DFT results

fluorinated bixbyite In2O3(111), with 3.4 F per nm², reaction In* + 3 F* + H2O(g) → In vacancy + InF2(OH)(g) + HF(g) at a top In atom (originally bonded to 3 O and 3 F), 1.78 nm² cell by r²SCAN+rVV10 (remark: this method missed its lab check on which materials etch) => overall reaction energy, normalised to the number of atoms removed 6.89 eV
MgF2 (110), reaction Mg* + 2 F* + NH3(g) → Mg vacancy + MgF(NH2)(g) + HF(g) at a top Mg atom (originally bonded to 5 F), 1.58 nm² slab cell by HSE06-D3(BJ)//r²SCAN+rVV10 (remark: r2SCAN+rVV10 missed its lab check on which materials etch) => overall reaction energy, normalised to the number of atoms removed 7.21 eV
Y2O3 (bulk) [Ia-3], etch reaction 1/2 Y2O3(s) + 3 HCl(g) + CH3CN(g) → YCl3(CH3CN)(g) + 1.5 H2O(g) by RPBE//r²SCAN+rVV10 (remark: only r2SCAN+rVV10 has a lab check's verdict) => overall reaction energy, normalised to the number of atoms removed -0.90 eV
bulk CoF2 [P42/mnm], etch reaction CoF2(s) + Hhfac(g) → CoF(hfac)(g) + HF(g) by HSE06-D3(BJ)//r²SCAN+rVV10 (remark: only r2SCAN+rVV10 has a lab check's verdict) => overall reaction energy, normalised to the number of atoms removed 2.29 eV
α-AlF3(01-12) at its sixfold site, reaction Al* + 3 F* + 2 HCl(g) → Al vacancy + AlFCl2(g) + 2 HF(g) at a top Al atom (originally bonded to 6 F), 1.92 nm² cell by rev-vdW-DF2//r²SCAN+rVV10 (remark: r2SCAN+rVV10 missed its lab check on which materials etch) => overall reaction energy, normalised to the number of atoms removed 5.29 eV
ZrF4 (bulk) [C2/c], etch reaction ZrF4(s) + NMe3(g) → ZrF4(NMe3)(g) by HSE06-D3(BJ)//r²SCAN+rVV10 (remark: only r2SCAN+rVV10 has a lab check's verdict) => overall reaction energy, normalised to the number of atoms removed 1.17 eV
5-fold site on the GaF3(01-12) surface, reaction Ga* + 3 F* + 2 CH3CN(g) → Ga vacancy + GaF3(CH3CN)2(g) at a top Ga atom (originally bonded to 5 F), 2.01 nm² slab cell by rev-vdW-DF2//r²SCAN+rVV10 (remark: not checked against measurements) => overall reaction energy, normalised to the number of atoms removed 2.30 eV
InF3 (bulk) [R-3c], etch reaction InF3(s) + CH3CN(g) → InF3(CH3CN)(g) by r²SCAN+rVV10 => overall reaction energy, normalised to the number of atoms removed 2.48 eV
fluorinated (-111) surface of monoclinic HfO2 with 18.3 F atoms per nm², reaction Hf* + 4 F* + 4 H2(g) → Hf vacancy + HfH4(g) + 4 HF(g) at a top Hf atom (originally bonded to 6 F; already out on the surface, 6.3 Å from its lattice site), rebuilt surface structure, A_cell = 1.31 nm² by ωB97M-V//r²SCAN+rVV10 (remark: r2SCAN+rVV10 missed its lab check on which materials etch; the last uptake includes an O atom's return to its site; the surface has many rebuilt forms, and lower ones may exist; the surface is metastable, as it has a lower form) => overall reaction energy, normalised to the number of atoms removed 11.60 eV
ZnF2 (110), reaction Zn* + 2 F* + 2 Htfac(g) → Zn vacancy + Zn(tfac)2(g) + 2 HF(g) (tfac = trifluoroacetylacetonate) at a top Zn atom (originally bonded to 5 F), 1.65 nm² slab cell by HSE06-D3(BJ)//r²SCAN+rVV10 (remark: r2SCAN+rVV10 missed its lab check on which materials etch) => overall reaction energy, normalised to the number of atoms removed 2.42 eV
fluorinated α-phase Al2O3(0001) with 15.3 F per square nanometre, reaction Al* + 3 F* + 2 CH3SH(g) → Al vacancy + AlF(SCH3)2(g) + 2 HF(g) at a top Al atom (originally bonded to 3 O and 3 F), 1.37 nm² slab cell by RPBE//r²SCAN+rVV10 (remark: r2SCAN+rVV10 missed its lab check on which materials etch) => overall reaction energy, normalised to the number of atoms removed 3.89 eV
ZrF4 (bulk) [C2/c], etch reaction ZrF4(s) + 4 HNMe2(g) → Zr(NMe2)4(g) + 4 HF(g) by RPBE//r²SCAN+rVV10 (remark: only r2SCAN+rVV10 has a lab check's verdict) => overall reaction energy, normalised to the number of atoms removed 5.71 eV
Ga2O3 (bulk) [C2/m], etch reaction 1/2 Ga2O3(s) + 3 HCl(g) + 2 CH3CN(g) → GaCl3(CH3CN)2(g) + 1.5 H2O(g) by rev-vdW-DF2//r²SCAN+rVV10 (remark: only r2SCAN+rVV10 has a lab check's verdict) => overall reaction energy, normalised to the number of atoms removed -1.18 eV
CuCl2 (001), reaction Cu* + 2 Cl* + 2 CF3COOH(g) → Cu vacancy + Cu(CF3COO)2(g) + 2 HCl(g) at a top Cu atom (originally bonded to 4 Cl), 1.67 nm² slab cell by RPBE//r²SCAN+rVV10 (remark: r2SCAN+rVV10 missed its lab check on which materials etch; a lower magnetic state may exist; its electronic state is in doubt) => overall reaction energy, normalised to the number of atoms removed 1.84 eV
(110) surface of α-PdCl2, reaction Pd* + 2 Cl* + CH3CN(g) → Pd vacancy + PdCl2(CH3CN)(g) at a top Pd atom (originally bonded to 4 Cl), 1.55 nm² slab cell by r²SCAN+rVV10 (remark: not checked against measurements) => overall reaction energy, normalised to the number of atoms removed 3.90 eV
HfF4 (100) with one HfF4 unit added, reaction Hf* + 4 F* + Ga(NMe2)3(g) → HfF3(NMe2)(g) + GaF(NMe2)2(g) at the added Hf atom (originally bonded to 6 F), 1.52 nm² slab cell by rev-vdW-DF2//r²SCAN+rVV10 (remark: r2SCAN+rVV10 missed its lab check on which materials etch) => overall reaction energy, normalised to the number of atoms removed 1.75 eV
SrF2 (111), reaction Sr* + 2 F* + 2 CO(g) → Sr vacancy + SrF2(CO)2(g) at a top Sr atom (originally bonded to 7 F), 1.29 nm² slab cell by rev-vdW-DF2//r²SCAN+rVV10 (remark: not checked against measurements) => overall reaction energy, normalised to the number of atoms removed 5.60 eV
5-fold site on the ScF3(100) surface, reaction Sc* + 3 F* + 2 NH3(g) → Sc vacancy + ScF(NH2)2(g) + 2 HF(g) at a top Sc atom (originally bonded to 5 F), 1.62 nm² slab cell by HSE06-D3(BJ)//r²SCAN+rVV10 (remark: r2SCAN+rVV10 missed its lab check on which materials etch; includes a rearrangement of the surface; the vacancy's form may be peculiar to r2SCAN+rVV10) => overall reaction energy, normalised to the number of atoms removed 8.38 eV
bulk CuBr [F-43m], etch reaction CuBr(s) + Hacac(g) → Cu(acac)(g) + HBr(g) by rev-vdW-DF2//r²SCAN+rVV10 (remark: only r2SCAN+rVV10 has a lab check's verdict) => overall reaction energy, normalised to the number of atoms removed 2.57 eV
FeCl2 (bulk) [C2/m], etch reaction FeCl2(s) + 2 CH3CN(g) → FeCl2(CH3CN)2(g) by r²SCAN+rVV10 => overall reaction energy, normalised to the number of atoms removed 0.21 eV